DFT results

Crystal  System  Theory  Remark  Result
reaction between adsorbed acetylacetonate and adsorbed atomic oxygen forming CH3C(O)CHC(CH2)O* and OH* on Ru(10-11)  acac: acetylacetonate  harmonic transition-state theory on optB88-vdW//rev-vdW-DF2  the same calculation in rev-vdW-DF2 missed its lab check on barriers  log10 of the forward rate constant in s⁻¹ (200 °C, per site at unit coverages) 1.9; log10 of the forward rate constant in s⁻¹ (300 °C, per site at unit coverages) 3.8; log10 of the forward rate constant in s⁻¹ (400 °C, per site at unit coverages) 5.2; log10 of the backward rate constant in s⁻¹ (300 °C, per site at unit coverages) 3.8
SiH2F(a) → SiH2(a) + F(a) on the Mo(110) facet  -  harmonic transition-state theory on RPBE//rev-vdW-DF2  -  log10 of the forward rate constant in s⁻¹ (200 °C) 3.0; log10 of the forward rate constant in s⁻¹ (300 °C) 4.6; log10 of the forward rate constant in s⁻¹ (400 °C) 5.7; log10 of the backward rate constant in s⁻¹ (300 °C, per site at unit coverages) 7.3
the reaction Rh(acac)(CO)2* → Rh(acac)(CO)* + CO* on Rh(111) precovered with 10.2 Si per nm²  1.57 nm² cell, acac: acetylacetonate  harmonic transition-state theory on rev-vdW-DF2  this method missed its lab check on clean surfaces' barriers; may be too fast, as any rise to the separated fragments isn't counted  log10 of the forward rate constant in s⁻¹ (200 °C) 4.7; log10 of the forward rate constant in s⁻¹ (300 °C) 6.2; log10 of the forward rate constant in s⁻¹ (400 °C) 7.2; log10 of the reaction probability per collision from the gas (300 °C) 0.0
CH2C* → CHC* + H* on Ir(111) already carrying 3.9 × 10¹⁴ I adatoms/cm²  1.03 nm² surface supercell  harmonic transition-state theory on optB88-vdW//rev-vdW-DF2  the same calculation in rev-vdW-DF2 missed its lab check on clean surfaces' barriers  log10 of the forward rate constant in s⁻¹ (200 °C) -1.5; log10 of the forward rate constant in s⁻¹ (300 °C) 1.1; log10 of the forward rate constant in s⁻¹ (400 °C) 3.0; log10 of the backward rate constant in s⁻¹ (300 °C, per site at unit coverages) 7.5